First-principles data

| compound | case | functional | remark | result |
|---|---|---|---|---|
| a-SiO$_2$ (4.1 OH/nm²) | trichloro(cyclopentadienyl)hafnium adsorbed on a full inhibitor layer of acetic acid (bound by AcOH + OH* → C2H3O2* + H2O; 3.4 per nm²), surface cell area 1.45 nm², p = 10 Pa | transition-state theory on rev-vdW-DF2//r²SCAN+rVV10 | not checked against measurements; one patch of a glass that a learned potential made; the slab has a lower form; with estimated vibrations | common logarithm of the fraction of sites occupied by the intact molecule at equilibrium at 250 °C, disregarding reactions -8.4 |
| bare TiN(100) | tricarbonyl(trimethylenemethane)ruthenium adsorbed on a full inhibitor layer of ethanethiol (bound by EtSH → C2H5S* + ½ H2; 5.0 per nm²), less one molecule per cell,, 1.78 nm² cell, gas at 10 Pa | transition-state theory on rev-vdW-DF2//r²SCAN+rVV10 | not checked against measurements; with estimated vibrations | common logarithm of the fraction of sites occupied by the intact molecule at equilibrium at 250 °C, disregarding reactions -6.9 |
| a-Al$_2$O$_3$ (7.2 OH/nm²) | GeCl4 adsorbed, surface cell area 1.11 nm², p = 10 Pa | transition-state theory on ωB97M-V//r²SCAN+rVV10 | not checked against measurements; includes a surface proton's move; one patch of a glass that a learned potential made; the slab has a lower form | common logarithm of the fraction of sites occupied by the intact molecule at equilibrium at 250 °C, disregarding reactions -5.1 |
| clean (0001) facet of Ru | tricarbonyl(trimethylenemethane)ruthenium adsorbed on a full inhibitor layer of methanethiol (bound by MeSH → CH3S* + ½ H2; 6.3 per nm²), surface cell area 1.57 nm², p = 10 Pa | transition-state theory on r²SCAN+rVV10 | not checked against measurements; with estimated vibrations | common logarithm of the fraction of sites occupied by the intact molecule at equilibrium at 250 °C, disregarding reactions -9.0 |
| clean (110) facet of W | bis(tert-butylimido)bis(dimethylamido)molybdenum adsorbed on a full inhibitor layer of (dimethylamino)trimethylsilane (bound by SiMe3(NMe2) → SiC5H14N* + ½ H2; 2.0 per nm²), surface cell area 1.48 nm², p = 10 Pa | transition-state theory on rev-vdW-DF2//r²SCAN+rVV10 | not checked against measurements; its electronic state is in doubt; with estimated vibrations | common logarithm of the fraction of sites occupied by the intact molecule at equilibrium at 250 °C, disregarding reactions -11.0 |
| a-Si$_3$N$_4$ with an areal density of 4.3 per nm² for NH$_2$ and 4.3 per nm² for NH | tetrakis(dimethylamido)hafnium adsorbed on a full inhibitor layer of butanal (bound by butanal → C4H8O*; 0.9 per nm²), surface cell area 1.16 nm², p = 10 Pa | transition-state theory on rev-vdW-DF2//r²SCAN+rVV10 | not checked against measurements; one patch of a glass that a learned potential made; the slab has a lower form; with estimated vibrations | common logarithm of the fraction of sites occupied by the intact molecule at equilibrium at 250 °C, disregarding reactions -12.7 |
| clean (110) facet of Mo | MoO2Cl2 adsorbed on a full inhibitor layer of methanethiol (bound by MeSH → CH3S* + ½ H2; 7.8 per nm²), less one molecule per cell,, surface cell area 1.54 nm², p = 10 Pa | transition-state theory on r²SCAN+rVV10 | not checked against measurements; the inhibitors move aside, over an unknown barrier; with estimated vibrations | common logarithm of the fraction of sites occupied by the intact molecule at equilibrium at 400 °C, disregarding reactions 0.0 |
| amorphous HfO2 with 6.7 OH per nm² | tetrakis(dimethylamido)hafnium adsorbed on a full inhibitor layer of 2,2,6,6-tetramethyl-3,5-heptanedione (enol) (bound by Hthd + OH* → C11H19O2* + H2O; 1.7 per nm²), 1.19 nm² cell, gas at 10 Pa | transition-state theory on optB88-vdW//r²SCAN+rVV10 | not checked against measurements; one patch of a glass that a learned potential made; with estimated vibrations | common logarithm of the fraction of sites occupied by the intact molecule at equilibrium at 250 °C, disregarding reactions -7.3 |